Calculated properties

We ran r²SCAN+SOC on ordered Zr$_{0.5}$Ti$_{0.5}$Se$_2$ (C2/m) and found that its computed energy band gap is 0.00 eV. We ran WC on CuIn$_2$AsSe$_2$ (I-4m2) and found that its computed energy band gap is 0.00 eV. We ran TASK on CaSiPAs (I2$_1$2$_1$2$_1$) and found that its computed minimum direct band gap is 2.174 eV. When MgPbSe2 (P-3m1) is calculated with vdW-DF3-opt2, the m$_h$* (harmonic average over directions) is 0.248 m_e. We ran AM05 on Sr$_2$PtAl (Amm2) and found that its density of states within about 0.2 eV of the Fermi energy is 0.631 states/eV per atom and its average v$_F$ is 4.176 10⁵ m/s. When HfZrN$_2$O (I4mm) (+1.5% [110] uniaxial strain) is calculated with DFT (LDA), the V/N is 17.1 Å³/atom. When InB2P2Sb (P3m1) (on the lattice of GaB2P2Sb) is calculated with DFT-r2SCAN, the computed energy band gap is 0.00 eV. We ran DFT-r2SCAN on Cu$_3$InSb (P-6m2) and found that its V/N is 17.4 Å³/atom. We ran DFT-r2SCAN on Ti$_2$Au$_4$Ni$_2$B (I4/mmm) and found that its density of states within about 0.2 eV of the Fermi energy is 0.890 states/eV per atom, its degree of spin polarisation around E$_F$ is 14.42 % and its maximum local spin moment is 1.248 μB. We ran PET-MAD-S 1.6 (machine-learned potential) on CsRbPb$_2$STe$_2$ (Cm) (shear strain of +1.8% between the [001] and [010] directions) and found that its strain energy per atom is 0.260 meV/atom and its tangential stress is 0.121 GPa. We ran DFT-PBEsol on BaPt$_2$Au$_4$ (I4/mmm) and found that its density of states within about 0.2 eV of the Fermi energy is 0.423 states/eV per atom, its shear modulus (VRH average) is 39.05 GPa, its E$_{VRH}$ is 107.2 GPa, its c$_{11}$ is 180.3 GPa, its c$_{12}$ is 140.8 GPa and its c$_{13}$ is 95.72 GPa. When Ag$_2$YInI$_6$ (R3) is calculated with DFT-PBEsol, the formation energy per atom is -0.86 eV/atom. We ran DFT-r2SCAN on In$_4$Ga$_3$Sb$_7$ (R3m) and found that its mass per unit volume is 5.550 g cm⁻³, its average nearest-neighbor distance ⟨d$_{NN}$⟩ is 2.728 Å, its a is 4.510 Å, its lattice constant c is 77.49 Å and its average of the 4 shortest interatomic distances from the Sb site is 2.765 Å. When NiAs-type BaO (P63/mmc) (-3% biaxial strain in the (11-20) plane) is calculated with DFT (LDA), the frequency of the lowest Γ-point optical mode (negative values denote imaginary frequencies) is 94.38 cm^-1. We ran DFT-PBEsol on copper thiophosphate (Pmn2$_1$) (under biaxial strain of -1% in the (010) plane) (remark: doubtful) and found that its mean electronic dielectric constant ε$_∞$ is 10.22 and its n$_∞$ (orientational average) is 3.197. When InGa2PAs2 (Cm) is calculated with DFT-PBEsol (remark: without LO-TO splitting), the highest phonon wavenumber at q = 0 (without LO–TO splitting) is 347 cm^-1. When BaAu2BAs (I4mm) is calculated with DFT-PBEsol (remark: without LO-TO splitting), the highest phonon wavenumber at q = 0 (without LO–TO splitting) is 667 cm^-1. We ran MACE-MPA-0 (machine-learned potential) on ordered Ba$_{1.5}$Sr$_{0.5}$HfSe$_{0.5}$S$_{3.5}$ (P1) and found that its polycrystalline transverse sound velocity is 1.619 km/s and its Debye temperature Θ$_D$ from the average sound velocity is 171.2 K. We ran DFT-PBEsol on ScPdCuNi$_3$ (R3m) and found that its density of states within about 0.4 eV of the Fermi energy is 1.181 states/eV per atom, its shear modulus (VRH average) is 81.89 GPa, its E$_{VRH}$ is 213.2 GPa, its maximum zone-centre vibrational frequency of the computational cell is 374.7 cm^-1, its E$_{mix}$ (ref. ScPdNi$_4$ and ScPdCu$_4$, both F-43m) is 4.570 meV/atom and its Voigt-Reuss-Hill Poisson ratio ν$_{VRH}$ is 0.302. We ran DFT-PBEsol on MgPt$_3$O$_6$ (Cmmm) (remark: without LO-TO splitting) and found that its highest phonon wavenumber at q = 0 (without LO–TO splitting) is 737 cm^-1. When BaCu$_2$TiS$_3$Se (P1) is calculated with DFT-r2SCAN, the V/N is 23.5 Å³/atom. We ran DFT-r2SCAN on Zr2Ti2PbSb (I4mm) (remark: without LO-TO splitting) and found that its highest phonon wavenumber at q = 0 (without LO–TO splitting) is 289 cm^-1. When MgCdZnO$_3$ (P3m1) (-1.5% [1-100] uniaxial strain) is calculated with DFT-r2SCAN, the a is 3.287 Å, the lattice constant c is 8.369 Å, the mass per unit volume is 5.243 g cm⁻³, the average nearest-neighbor distance ⟨d$_{NN}$⟩ is 1.995 Å, the minimum first-shell distance around O is 1.939 Å and the first-shell O bond distance (max.) is 2.201 Å. We ran rSCAN on CrB-type tantalum monoboride ((001) in-plane biaxial strain of +1.6%, no out-of-plane cell relaxation) and found that its density of states within about 0.2 eV of the Fermi energy is 0.216 states/eV per atom and its average v$_F$ is 6.463 10⁵ m/s. We ran DFT-r2SCAN on In$_4$Ga$_2$NPSb$_4$ (Pmm2) and found that its formation energy per atom is -0.07 eV/atom. When chalcopyrite CuAlSe2 (I-42d) is calculated with PET-OMat-S+D3(BJ) (machine-learned potential), the average κ$_L$ at 300 K is 4.737 W/mK, the in-plane (⊥ c) lattice thermal conductivity at 300 K is 4.739 W/mK, the c-axis phonon thermal conductivity κ$_{ph}$ at T = 300 K is 4.733 W/mK and the directionally averaged lattice thermal conductivity at 300 K without isotope scattering is 4.778 W/mK. We ran DFT (LDA) on InY4Ga3 (P4/mmm) and found that its formation energy per atom is -0.62 eV/atom. We ran PET-MAD-S 1.6 (machine-learned potential) on hafnium lead carbide MAX phase ((0001) in-plane biaxial strain of +1.5%, no out-of-plane cell relaxation) and found that its frequency of the lowest Γ-point optical mode (negative values denote imaginary frequencies) is 41.63 cm^-1. When Hf3ScCo2 (Fmm2) is calculated with DFT-PBEsol, the V/N is 17.5 Å³/atom. We ran DFT-r2SCAN on Ca$_2$TiPbO$_6$ (Fm-3m) (remark: without LO-TO splitting) and found that its highest phonon wavenumber at q = 0 (without LO–TO splitting) is 853 cm^-1. We ran rSCAN on ordered Sr$_{0.75}$Ca$_{0.25}$O (Pm-3m) and found that its formation energy per atom is -3.04 eV/atom. When stannite Ag₂ZnGeS₄ is calculated with DFT-HSE06, the computed energy band gap is 1.73 eV. When it is measured, the band gap is 2.5 eV (tetragonal).